Computed values

TaZn8 (space group I4/mmm), (100) surface, 8.2 Å film; r²SCAN; average nearest-neighbor distance: 2.546 Å; vertical distance between the film's topmost and bottommost nuclei: 7.039 Å; shortest interatomic contact: 2.476 Å
Sc2RhZn (space group Fm-3m), (110) surface, 9.2 Å film; r²SCAN; average nearest-neighbor distance: 2.700 Å; vertical distance between the film's topmost and bottommost nuclei: 7.035 Å; shortest interatomic contact: 2.586 Å
rhombohedral HgInPSe (space group R3m), (112̄0) surface plane, 12.6 Å thick; HSE06; average nearest-neighbor distance: 2.528 Å; vertical distance between the film's topmost and bottommost nuclei: 11.12 Å; shortest interatomic contact: 2.454 Å
tetragonal Zr₃Fe₂Cu (space group P4/mmm), (110) surface plane, 8.8 Å thick; r²SCAN; average nearest-neighbor distance: 2.605 Å; vertical distance between the film's topmost and bottommost nuclei: 6.847 Å; shortest interatomic contact: 2.475 Å
monoclinic Zr₂Mo₃Si₄ (space group P2₁/c), (010) surface plane, 10.1 Å thick; r²SCAN; average nearest-neighbor distance: 2.529 Å; vertical distance between the film's topmost and bottommost nuclei: 8.726 Å; shortest interatomic contact: 2.373 Å
tetragonal LaPt₂ZnSi (space group P4/nmm), (100) surface plane, 8.4 Å thick; r²SCAN; average nearest-neighbor distance: 2.570 Å; vertical distance between the film's topmost and bottommost nuclei: 6.523 Å; shortest interatomic contact: 2.377 Å
hexagonal La₃IrNi₂Sn₃ (space group P6̄2m), (101̄0) surface plane, 19.2 Å thick; r²SCAN; average nearest-neighbor distance: 2.829 Å; vertical distance between the film's topmost and bottommost nuclei: 17.96 Å; shortest interatomic contact: 2.628 Å
tetragonal NaTaN₂ (space group I4̄2d), (110) surface plane, 3.8 Å thick; HSE06; average nearest-neighbor distance: 1.956 Å; vertical distance between the film's topmost and bottommost nuclei: 2.354 Å; shortest interatomic contact: 1.776 Å